r²SCAN gives orthorhombic Ni5 Sc1 in Cmmm a product of resistivity and electron mean free path along the least favourable axis of 18.7 ×10⁻¹⁶ Ω m² and a spin polarisation of the current of 33 %.

r²SCAN gives orthorhombic N1 Sb1 Sc4 Sn1 in Cmcm a magnetic moment at the Sn site of -0.05 μB, a magnetic moment at the Sb site of -0.04 μB and a magnetic moment at the N site of -0.04 μB.

r2SCAN shifted to the HSE06 gap gives monoclinic B2 Cd1 F8 in C2/c a photon energy at which the direct absorption coefficient reaches 1 μm⁻¹ of 8.70 eV, a calculated onset energy in excess of the band gap E_g of 0.46 eV, a photon energy at which the direct absorption coefficient reaches 10 μm⁻¹ of 9.20 eV, a coefficient of direct absorption for 589 nm light of 0.00 per μm and a photovoltaic efficiency limit of a 0.5 μm film from direct optical transitions of 0.0 %.

r²SCAN predicts that trigonal Ca3 Cu4 Sb4 in P-3m1 has a density of electronic states at ε_F of 0.30 per eV per atom.

r²SCAN predicts that Sr5Ag4In in P4/mmm has an EFG V_zz (In) of -11.6 ×10²¹ V/m², an electric field gradient asymmetry η at the indium nucleus of 0.00, an In NQCC (absolute value) of 217 MHz and an In NQR frequency ν_NQR (highest line) of 36.2 MHz.

r²SCAN predicts that orthorhombic Cu2 Ge1 S2 Se2 Zn1 in Pmn21 has a bulk modulus K of 74 GPa.

r²SCAN predicts that monoclinic La2 O10 Te2 W1 in C2/c has a C46 of 7.4 GPa.

r²SCAN predicts that CaRuZn in Imma has a plasma frequency ω_p of 4.18 eV, an rms Fermi velocity ⟨v_F²⟩^(1/2) of 4.78 ×10⁵ m/s, a ρλ of 14.0 ×10⁻¹⁶ Ω m², an ω_p,min of 3.50 eV, a maximum plasma frequency of 5.28 eV and a resistivity scaling figure of merit ρλ for the best axis of 8.77 ×10⁻¹⁶ Ω m².